| Crystal | Space group | Case | Theory | Remark | Static dielectric constant ε0 | measured |
|---|---|---|---|---|---|---|
| CuAu-ordered Ga₀.₅Al₀.₅N | P4̄m2 | uniaxial strain ∥ [001]: -3%, transverse dimensions constant | PBEsol | - | 9.0 | - |
| trigonal Mg₃S₂Te | P3m1 | - | LDA | doubtful | 7.4 | - |
| A-lanthanum(III) oxide | - | - | PBEsol | - | 26.2 | static permittivity 30 (hexagonal) |
| Cs3RbPt2Cl12 | P-4m2 | +4.5% shear strain between [001] and [100] | PBE | - | 6.6 | - |
| tetragonal silicon(IV) sulfide | P4₂/nmc | - | PBE+D3(BJ) | - | 7.8 | - |
| ScAlN2 | P3m1 | - | PBE | - | 11.9 | - |
| alpha-quartz silicon dioxide | P3₂21 | under 6 GPa | r²SCAN | - | 4.7 | SiO2 (quartz, P3121) at ambient pressure: static permittivity 4.5 (at 1.8 GHz) |
| rhombohedral SnZrO₃ | R3m | +1% equibiaxial strain in (0001) | r²SCAN | - | 23.3 | - |
| wurtzite beryllium selenide | P6₃mc | -1.5% equibiaxial strain in (0001) | PBEsol | - | 7.6 | - |
| orthorhombic titanium orthosilicate | Cmmm | at the lattice parameters of SiGeO₄ | PBE | doubtful | 49.3 | Ti0.5Si0.5O2 (alloy): static permittivity 23 (sol-gel film calcined at 600 C, 0.5 kHz to 13 MHz, approximate) |
| rutile MgF2 | P42/mnm | - | PBE+U | - | 5.4 | static permittivity 5.5 |
| MgZnTe2 | P3m1 | -0.8% biaxial strain in the (0001) plane | PBEsol | doubtful | 9.6 | - |
| wurtzite boron monophosphide | - | under 2.5 GPa | PBEsol | - | 9.4 | BP (cubic, F-43m) at ambient pressure: static permittivity 11 (298 K) |
| periclase (magnesia) | - | +2.4% equibiaxial strain in (001) | PBEsol | - | 11.8 | unstrained MgO (NaCl type, Fm-3m): static permittivity 10 (at 1 MHz) |
| β-germanium(IV) nitride | P6₃/m | -0.75% equibiaxial strain in (0001) | PBEsol | - | 10.2 | Ge3N4 (phase not stated): static permittivity 6.5 (film) |
| K2CaC2O6 | R-3m | - | PBEsol | - | 7.2 | - |
| NaHF2 | R-3m | -2.4% uniaxial strain along [0001] | PBEsol | - | 4.2 | - |
| CdCl2 | R-3m | -1% biaxial strain in the (0001) plane | PBE+D3(BJ) | - | 6.8 | - |
| elpasolite Cs2LiYCl6 | Fm-3m | -0.8% uniaxial strain along [001] | PBE | - | 14.4 | - |
| monoclinic ordered Ge₀.₁₂₅Si₀.₈₇₅C | Pm | at the lattice parameters of SnSi₇C₈ | PBEsol | - | 10.9 | - |
| rhombohedral ordered Mg₀.₅Zn₀.₅O | R3m | +2% (101̄0) biaxial strain, out-of-plane dimension fixed | PBE | - | 8.5 | - |
| rhombohedral ordered In₀.₅Ga₀.₅AlO₃ | R3 | - | PBE | - | 13.5 | - |
| GaAl2N3 | P3m1 | - | PBEsol | - | 9.2 | - |
| cubic caesium antimonide | Fm3̄m | under 2 GPa | LDA | doubtful | 16.5 | - |